compound & system & theory & remark & distance of closest approach r$_{0}$ at E = 1 eV [Å] & distance of closest approach r$_{0}$ at E = 3 eV [Å] & distance of closest approach r$_{0}$ at E = 10 eV [Å] & distance of closest approach r$_{0}$ at E = 30 eV [Å] & distance of closest approach r$_{0}$ at E = 100 eV [Å] & distance of closest approach r$_{0}$ at E = 300 eV [Å] \\
\hline
isolated neutral Ba–La diatomic system & lowest-energy electronic solution found, head-on encounter, energy as E$_{CM}$ & scalar-relativistic Hartree-Fock & not checked against measurements & 2.754 & 2.445 & 2.083 & 1.753 & 1.389 & 1.050 \\